{"formula": "SnCr7", "sg": "Pm-3", "case": "using the Cr7Ge cell parameters", "xc": "r2SCAN", "mean density of states in a window of roughly ±0.2 eV centred on EF [states/eV per atom]": 0.795}
{"formula": "LaScP2", "sg": "R-3m", "xc": "optB88-vdW", "mean density of states in a window of roughly ±0.2 eV centred on EF [states/eV per atom]": 0.130}
{"formula": "Al2Hf2C3", "sg": "C2/m", "xc": "r2SCAN", "mean density of states in a window of roughly ±0.2 eV centred on EF [states/eV per atom]": 0.250}
{"formula": "Ru5Ge", "sg": "Cmmm", "case": "on the lattice of Ni5Ge", "xc": "PBEsol", "mean density of states in a window of roughly ±0.2 eV centred on EF [states/eV per atom]": 0.851}
{"formula": "Ni3Ru3Ge2Si2", "sg": "Cm", "case": "+1% equibiaxial strain in (010)", "xc": "MS-PBEl", "mean density of states in a window of roughly ±0.2 eV centred on EF [states/eV per atom]": 0.674}
{"formula": "Au4HfSc", "sg": "C2/m", "case": "+1.5% shear, axes [001] and [010]", "xc": "r2SCAN", "mean density of states in a window of roughly ±0.2 eV centred on EF [states/eV per atom]": 0.198, "strain energy per atom [meV atom⁻¹]": 1.337, "shear component of the stress tensor [GPa]": 1.558}
{"formula": "Mg2Lu3In", "sg": "Cmmm", "xc": "MS0", "mean density of states in a window of roughly ±0.2 eV centred on EF [states/eV per atom]": 0.684}
{"formula": "θ-CuAl2", "sg": "I4/mcm", "xc": "PBEsol+D3(BJ)", "mean density of states in a window of roughly ±0.2 eV centred on EF [states/eV per atom]": 0.339}